ordered MgTe0.8S0.2 (space group I-4m2) by AMSET without the carriers' screening of phonons (r²SCAN's bands fitted to HSE06's, with spin-orbit coupling) => share of polar phonons in the pure crystal's scattering of electrons at 900 K 97 %, ratio of the best axis's peak power factor with electrons at 900 K by AMSET to the worst axis's at that doping 220.0, peak power factor with electrons at 900 K by AMSET along the best axis 4.1 μW/(cm K²), conductivity with 10¹⁹ electrons per cm³ at 900 K by AMSET 30 S/cm, mobility with 10¹⁹ electrons per cm³ at 900 K by AMSET 19 cm²/(V s)
Li8 Mg1 (space group I4/mmm) by r2SCAN meta-GGA => energy of formation 0.0 eV/atom
Ge4 O10 Ti1(012) surface (space group P-1) by r2SCAN meta-GGA => surface energy 1.1 J/m2
Cu2 Se2 Si1 Te2 Zn1 (space group P1), temperature: 300 by r2SCAN meta-GGA => lattice thermal conductivity in its best direction at 300 K by the Boltzmann equation in r2SCAN 5.73 W/(m K), mean lattice thermal conductivity with one isotope of each element at 300 K by the Boltzmann equation in r2SCAN 5.57 W/(m K), share of the heat-carrying phonons' scattering that is by four-phonon collisions at 300 K by the Boltzmann equation in r2SCAN 11.2 %, free path beyond which half of the heat is carried at 300 K by the Boltzmann equation in r2SCAN 120.1 nm, lattice thermal conductivity along a at 300 K by the Boltzmann equation in r2SCAN 5.55 W/(m K), lattice thermal conductivity along b at 300 K by the Boltzmann equation in r2SCAN 5.55 W/(m K)
chekhovichite (Bi2Te2O5(TeO3)2), (001) surface plane by r2SCAN meta-GGA => surface energy 0.2 J/m2
MgCrO4 (magnesium chromate(VI)) (space group Cmcm) by HSE06+D3 => net moment 0.0 μB/atom
TeS2 (tellurium disulfide) (space group R-3m) by r²SCAN+rVV10 => density 4.25 g/cm³, energy above competing phases 89 meV/atom, cohesive energy 2.80 eV/atom
Zn5TeSe4 (space group I-4m2) by r²SCANh, of the electrons alone, at long wavelengths => birefringence 0.007, refractive index 2.524
Ca3Ni8Pt (space group R-3m) by DFT (PBEsol) => density 7.57 g/cm³, energy above competing phases -2 meV/atom, states at Fermi level 0.80 per eV per atom
Au1 Cu1 S1 (space group Cmcm), temperature: 100 by Boltzmann equation in r²SCAN => mean lattice thermal conductivity at 100 K by the Boltzmann equation in r2SCAN 10.32 W/(m K), lattice thermal conductivity in its worst direction at 100 K by the Boltzmann equation in r2SCAN 5.75 W/(m K), ratio of the best direction's lattice thermal conductivity to the worst's at 100 K by the Boltzmann equation in r2SCAN 2.46, mean width of the phonons, as a share of their frequency, at 100 K by the Boltzmann equation in r2SCAN 0.77 %, share of the lattice thermal conductivity that is tunnelling between modes at 100 K by the Boltzmann equation in r2SCAN 0.37 %
Al4 C2 S1 Se1 (space group I-4) by strained cells' levels (r²SCAN, without spin-orbit coupling) => holes' deformation potential 2.3 eV
InCl2 (indium dichloride) (space group Pnna) by HSE06 hybrid DFT => energy of formation -1.1 eV/atom; vs experimental value: InCl2 (phase not stated): formation enthalpy = -363.4 kJ/mol (298 K)